First-principles data

Formula	Space group	Case	Functional	Remark	Result
1T-HfS2	P-3m1, no. 164	-	GLLB-SC	-	harmonic mean of the directional hole effective masses 0.703 m_0
triclinic Mg2GaAl3O8	P1, no. 1	tin replacing aluminum (SnAl) (site 3 of 3), 1 out of 6	r²SCAN	-	unit cell dimension a 3.171 angstrom; b 5.566 angstrom; cell length c 8.559 angstrom; ⟨d_NN⟩ (dopant site, 6-fold coordination) 2.254 angstrom; relative change in volume per atom 5.236 %
(0 0 1)-oriented MnP-type PdGe surface	Pnma, no. 62	6.2 Å slab	PBE	-	electron work function 4.07 eV
tetragonal Sr2ZrTiO6	I4/m, no. 87	lanthanum replacing strontium (LaSr), 1 out of 6	AM05	doubtful: it includes the strain energy of another functional's geometry	energy of substitution -0.19 eV